Simulation summary

Compound & Symmetry & Case & Method & Remark & Result \\
\hline
La$_{2}$Pd$_{6}$Sn & P$\bar{3}$, No. 147 & La$_{i}^{×}$, supercell size: 27 atoms & DFT-HSE06 & doubtful: the average over energy may be far from the value at the Fermi level itself, and can even change the other way & near-Fermi-level density of states (DOS, window half-width ≈ 0.4 eV) 0.409 states/eV per atom \\
Hf$_{6}$PtSn & Pm$\bar{3}$, No. 200 & V$_{Pt}^{×}$, supercell size: 32 atoms & r²SCAN+SOC & - & near-Fermi-level density of states (DOS, window half-width ≈ 0.4 eV) 0.903 states/eV per atom \\
Fe$_{2}$Co & P$\bar{6}$m2, No. 187 & - & r²SCAN+rVV10 & - & near-Fermi-level density of states (DOS, window half-width ≈ 0.4 eV) 1.545 states/eV per atom \\
α-NbPd$_{3}$ & - & Ge$_{Nb}$, 1 in every 9 substituted & DFT-HSE06 & - & near-Fermi-level density of states (DOS, window half-width ≈ 0.4 eV) 0.340 states/eV per atom \\
Mo$_{2}$NiAl$_{5}$ & P4/mmm, No. 123 & - & BLYP & - & near-Fermi-level density of states (DOS, window half-width ≈ 0.4 eV) 0.662 states/eV per atom \\
Sc$_{5}$RhAu$_{4}$ & P4/mmm, No. 123 & - & DFT-PBEsol & - & near-Fermi-level density of states (DOS, window half-width ≈ 0.4 eV) 0.779 states/eV per atom \\
ordered Fe$_{3}$Ga$_{0.5}$Al$_{0.5}$ & P4/mmm, No. 123 & - & DFT-HSE06 & doubtful: it relaxed to a cell whose proportions differ from the given one's by over 8% & near-Fermi-level density of states (DOS, window half-width ≈ 0.4 eV) 0.376 states/eV per atom; DOS spin polarization near E$_{F}$ -36.83 %; Hill shear modulus 61.12 GPa; VRH-averaged elastic modulus E 158.7 GPa; elastic tensor component C$_{11}$ 179.7 GPa; elastic tensor component C$_{12}$ 94.76 GPa \\
PtSbSe & P3m1, No. 156 & Mo$_{Sb}$, 1 in every 9 substituted & r²SCAN+D3(BJ)+SOC & - & near-Fermi-level density of states (DOS, window half-width ≈ 0.4 eV) 0.374 states/eV per atom \\